DFT results

[r2SCAN+rVV10] cubic RuAl (111) covered by hexagonal BN (0001) (remark: this method missed its lab check): bulk static εzz of the film material (z along the film normal) = 3.34, electronic contribution to the film material's bulk dielectric constant along the normal = 2.77
[r2SCAN+rVV10] I-42d SiO2(110) on P63/mmc Ru(10-11) (remark: this method missed its lab check): bulk static εzz of the film material (z along the film normal) = 3.75, electronic contribution to the film material's bulk dielectric constant along the normal = 2.20
[r2SCAN+rVV10] orthorhombic NiSi (001) covered by orthorhombic Si2N2O (110) (remark: this method missed its lab check): bulk static εzz of the film material (z along the film normal) = 5.92, electronic contribution to the film material's bulk dielectric constant along the normal = 3.20
[r2SCAN+rVV10] cubic Al (111) covered by trigonal Mg(OH)2 (0001) (remark: this method missed its lab check): bulk static εzz of the film material (z along the film normal) = 4.10, electronic contribution to the film material's bulk dielectric constant along the normal = 2.56
[r2SCAN+rVV10] cubic Cu (100) covered by SiO2 (001) (P41212) (remark: this method missed its lab check): bulk static εzz of the film material (z along the film normal) = 3.85, electronic contribution to the film material's bulk dielectric constant along the normal = 2.24
[r2SCAN+rVV10] P4/nmm BiOCl(001) on P-6m2 WC(10-10) (remark: this method missed its lab check): bulk static εzz of the film material (z along the film normal) = 11.8, electronic contribution to the film material's bulk dielectric constant along the normal = 4.77
[r2SCAN+rVV10] cubic Rh (111) covered by tetragonal MgF2 (101) (remark: this method missed its lab check): bulk static εzz of the film material (z along the film normal) = 4.72, electronic contribution to the film material's bulk dielectric constant along the normal = 1.98
[r2SCAN+rVV10] hexagonal Ti (10-10) covered by tetragonal HfSiO4 (110) (remark: this method missed its lab check): bulk static εzz of the film material (z along the film normal) = 11.4, electronic contribution to the film material's bulk dielectric constant along the normal = 3.66
[r2SCAN+rVV10] cubic Nb (110) covered by trigonal Si3N4 (10-10) (remark: this method missed its lab check): bulk static εzz of the film material (z along the film normal) = 7.84, electronic contribution to the film material's bulk dielectric constant along the normal = 4.07
[r2SCAN+rVV10] cubic Ir (100) covered by tetragonal LaOBr (001) (remark: this method missed its lab check): bulk static εzz of the film material (z along the film normal) = 11.1, electronic contribution to the film material's bulk dielectric constant along the normal = 4.27
[r2SCAN+rVV10] Fm-3m BaF2(111) on Fm-3m Pt(111) (remark: this method missed its lab check): bulk static εzz of the film material (z along the film normal) = 7.33, electronic contribution to the film material's bulk dielectric constant along the normal = 2.30
[r2SCAN+rVV10] cubic Rh (111) covered by SiO2 (100) (P41212) (remark: this method missed its lab check): bulk static εzz of the film material (z along the film normal) = 4.10, electronic contribution to the film material's bulk dielectric constant along the normal = 2.25